1. Au4InBi (R3), biaxial ε∥ = -4.5%, (0001) plane: DFT (PBEsol) (remark: doubtful) energy relative to the unstrained cell 42.69 meV/atom
2. 1T-HfS2 (P-3m1), +1% uniaxial strain along [1-100]: MACE-MPA-0+D3(BJ) (machine-learned potential) energy relative to the unstrained cell 0.952 meV/atom, uniaxial stress, positive in tension 1.412 GPa
3. ordered Mg0.5Zn0.25Cd0.25O (P-4m2), +1% [110] uniaxial strain: DFT (PBEsol) energy relative to the unstrained cell 0.195 meV/atom, uniaxial stress, positive in tension 0.536 GPa
4. FePTe3, two-dimensional crystal, in-plane uniaxial ε = +2%, ⊥ shortest lattice translation: PET-MAD-S 1.6 (machine-learned potential) energy relative to the unstrained cell 3.011 meV/atom, uniaxial stress, positive in tension 1.276 N/m